Crystal, Space group, Case, Functional, Average distance between S and its 4 nearest neighbours [angstrom]
Cd3Zn3S2Te4, Pm, -, DFT-r2SCAN, 2.542
CuHg2GaSe2S2, Fmm2, 1:1 superlattice, DFT-r2SCAN, 2.447